Computed values

| Crystal | System | Method | Remark | Result |
|---|---|---|---|---|
| Hf(OiPr)4 adsorbed on dried amorphous SiO2, with strained, exposed Si and 1.4 free OH per nm² | molecularly adsorbed at 0.34 per nm² | rev-vdW-DF2//r²SCAN+rVV10 | the same calculation in r2SCAN+rVV10 missed its lab check; one small patch, and a learned potential made the glass; counts from the monomer, though the vapour can be largely dimers; the surface is metastable, as it has a lower form; at best metastable, as a reacted form is lower in r2SCAN+rVV10 | adsorbate binding energy Eb (more negative = stronger binding) -3.10 eV |
| MoCl₅ on an a-HfO₂ surface with an OH density of 6.7 nm⁻² | molecularly adsorbed at 0.84 per nm² | rev-vdW-DF2//r²SCAN+rVV10 | not checked against measurements; one small patch, and a learned potential made the glass; a bond of the surface opens | adsorbate binding energy Eb (more negative = stronger binding) -2.41 eV |
| PH₃ on Si₀.₅Ge₀.₅(100)-(2×1):Cl, one Cl on every dimer atom | molecularly adsorbed at 0.82 per nm² | RPBE-D3//r²SCAN+rVV10 | not checked against measurements; one random arrangement of the alloy | adsorbate binding energy Eb (more negative = stronger binding) -0.15 eV |
| Zr(NEtMe)4 adsorbed on bare Ru(0001) | coverage 0.63 per nm², intact | r²SCAN+rVV10 | this method missed its lab check | adsorbate binding energy Eb (more negative = stronger binding) -4.16 eV |
| methanol on the bare NiAl(110) surface | molecularly adsorbed at 1.08 per nm² | RPBE | the same calculation in r2SCAN+rVV10 missed its lab check | adsorbate binding energy Eb (more negative = stronger binding) -0.25 eV |
| adsorbed SiBrCl₃ on Si-terminated TaSi₂(101̄2) | - | optB88-vdW//rev-vdW-DF2 | the same calculation in rev-vdW-DF2 missed its lab check | adsorption energy ΔE_ads (exothermic negative) -0.56 eV; formation energy (gas-phase reference states: HCl, SiH₄, HBr, H₂) -3.77 eV |
| amorphous Al₂O₃ with 7.2 F per nm², with adsorbed NH₃ | molecularly adsorbed at 0.90 per nm² | r²SCAN+rVV10 | not checked against measurements; one small patch, and a learned potential made the glass; the surface is metastable, as it has a lower form; a bond of the surface opens | adsorbate binding energy Eb (more negative = stronger binding) -1.74 eV |
| TiBr₄ on the bare p(2×2)-reconstructed Ge(100) surface with buckled dimers | molecularly adsorbed at 0.78 per nm² | ωB97M-V//r²SCAN+rVV10 | the same calculation in r2SCAN+rVV10 missed its lab check | adsorbate binding energy Eb (more negative = stronger binding) -1.72 eV |
| adsorbed cyclo[C(CH₃)(SiCl₃)CHCHCHCH] on the Si-terminated PtSi(011) surface (axes b < a < c) | - | r²SCAN+rVV10//rev-vdW-DF2 | the same calculation in rev-vdW-DF2 missed its lab check | adsorption energy ΔE_ads (exothermic negative) -2.21 eV; formation energy (gas-phase reference states: CH₄, SiH₄, HCl, H₂) 2.55 eV |
| CO adsorbed on Ir(111) precovered with 9.7 O per nm² | 1.03 nm² cell | rev-vdW-DF2 | this method missed its lab check on clean surfaces; the layer rearranges into a higher form than its reference, and a lower one may exist; the search may have missed a lower arrangement of the layer | adsorption energy ΔE_ads (exothermic negative) -1.54 eV; E_ads − E_ads(clean surface), positive if weaker 0.64 eV |
| AlMe3 adsorbed on bare rutile TiO2(110) | coverage 0.87 per nm², intact | RPA+rSE@PBEsol//r²SCAN+rVV10 | not checked against measurements; partly dissociated, with a bond stretched by over 18%; depends on the slab's thickness; counts from the monomer, though the vapour can be largely dimers; at best metastable, as a reacted form is lower in r2SCAN+rVV10 | adsorbate binding energy Eb (more negative = stronger binding) -1.57 eV |
| BF₃ on 1 ML H-capped Si(110) (one H atop each top Si) | molecularly adsorbed at 0.80 per nm² | ωB97M-V//r²SCAN+rVV10 | not checked against measurements | adsorbate binding energy Eb (more negative = stronger binding) -0.19 eV |